DFT results

formula; symmetry; case; theory; remark; result
GeO (germanium monoxide); Pca2_1; Ge monovacancy, under the most favorable growth conditions for the defect; r2SCAN+rVV10 with HSE06 band edges; further charges may be stable; formation energy with Fermi level in mid gap 0.70 eV
Cr2FeSe4 (1 0 0); C2/m; top layer Cr, then Se, from the bulk band edges; DFT (r2SCAN); -; electron affinity 5.60 eV
SrGeO3 (strontium germanate); P2_1/c; (0 0 1) slab, top layer SrO, then O, from the bulk band edges; hybrid DFT (HSE06); -; ionization potential 6.44 eV
Pt5Pa (1 0 0); F-43m; top layer Pt, then 2 Pt and, on the other side, top layer 2 Pt, then Pa; DFT (r2SCAN); -; "mean surface energy 1.95 J/m²; mean tensile surface stress averaged over directions 1.6 N/m"
GaIn3Sb4 (1 1 0); I-42m; top layer Sb, then 2 In and, on the other side, top layer InGaSb2, then Sb; r2SCAN+rVV10; -; "mean surface energy 0.58 J/m²; mean tensile surface stress averaged over directions 0.4 N/m"
La3SiN4F (0 1 1); Pnma; top layer F, then La, from the bulk band edges; DFT (r2SCAN); -; electron affinity 0.41 eV
W2Sr3O9 (1 0 -2); C2/c; top layer O, then O; DFT (r2SCAN); -; "filled surface states above valence top 0.17 eV; tensile surface stress averaged over directions 0.3 N/m"
CdNd2Ge2 (2 0 1); P4/mbm; top layer Ge, then Nd; DFT (r2SCAN); -; tensile surface stress averaged over directions 1.1 N/m
gugiaite (BeCa2Si2O7); -; (1 1 0) slab, top layer Ca, then 2 O, from the bulk band edges; hybrid DFT (HSE06); -; electron affinity -0.04 eV
zinc-blende ZnSe; -; migration of the Cr interstitial, doubly positive, unpaired electrons: 4; RPA+ on r2SCAN's orbitals; this method missed its lab check; migration barrier (in all three dimensions) 0.74 eV
Cd4TeSe3 (1 0 0); Pmm2; top layer Cd2TeSe, then Cd2Se2, from the bulk band edges; r2SCAN+rVV10; -; electron affinity 4.89 eV
orthorhombic-I hafnium oxide; Pbca; H in an interstitial position, under the most favorable growth conditions for the defect; r2SCAN with HSE06 band edges; -; "formation energy with Fermi level at valence band top (charge +1) -1.91 eV; formation energy with Fermi level at valence band top (charge -1) 6.46 eV"